WC predicts that Bi$_{2}$O$_{5}$Pb$_{2}$ in P2$_{1}$/c (remark: doubtful) has an effective mass of electrons of 0.72 m0.
DFT (PBE) gives Br$_{3}$Cl$_{3}$Cs$_{2}$Zn$_{2}$ in P$\bar{6}$m2 ((10$\bar{1}$0) in-plane biaxial strain of +2.4%) an effective mass of electrons of 0.38 m0.
DFT (PBEsol) gives ordered Ge$_{0.5}$Si$_{0.5}$O$_{2}$ in I4$_{1}$md (+1.5% uniaxial strain parallel to [001]) an effective mass of electrons of 0.33 m0.
r²SCAN+D3(BJ) predicts that GeMg$_{2}$O$_{6}$Sn in Cc ((100) in-plane biaxial strain of +1.5%) has an effective mass of electrons of 0.39 m0.
DFT (LDA) gives Al3PAs2 in Imm2 (+2% uniaxial strain along [010]) an effective mass of electrons of 0.35 m0.
DFT (r2SCAN) predicts that CdInO$_{4}$Sc in R3m has an effective mass of electrons of 0.28 m0.
DFT (PBEsol) predicts that CSiO4 in P63 has an effective mass of electrons of 0.59 m0.
revPBE predicts that Si5Ge3 in P-43m (-2.4% biaxial strain in the (111) plane) has an effective mass of electrons of 0.32 m0.
DFT (LDA) predicts that 4H-SZn (+1.5% biaxial strain in (0001), no Poisson relaxation) has an effective mass of electrons of 0.16 m0. Measurements on unstrained SZn (hexagonal (C6v)) find an electron mass of 0.28 m_e (single crystal).
WC gives C$_{5}$PbSi$_{4}$ in R3m an effective mass of electrons of 0.37 m0.
WC gives CdF$_{3}$Rb in Pm$\bar{3}$m (-2.25% biaxial strain in (110), no Poisson relaxation) an effective mass of electrons of 0.42 m0.
DFT (r2SCAN) predicts that CdSe$_{2}$Te$_{2}$Zn$_{3}$ in Pm ((001) in-plane biaxial strain of +1.2%) has an effective mass of electrons of 0.11 m0.
DFT (PBEsol) gives ordered Ge$_{0.75}$Si$_{0.25}$O$_{2}$ in R$\bar{3}$ (+2.4% biaxial strain in (0001), no Poisson relaxation) an effective mass of electrons of 0.16 m0.
DFT (PBEsol) gives AlGaO$_{3}$ in R3c (+1.5% uniaxial strain parallel to [0001]) an effective mass of electrons of 0.33 m0.
RPBE gives GeHfO$_{4}$ in P$\bar{4}$m2 an effective mass of electrons of 0.24 m0.
DFT (PBEsol) gives CdS$_{3}$Zn$_{2}$ in P3m1 ((0001) in-plane biaxial strain of -1.6%) an effective mass of electrons of 0.15 m0.